Computed values

According to PBEsol, intermetallic LuYBi2 [R-3m] has a room-temperature resistivity of 20 micro-ohm cm.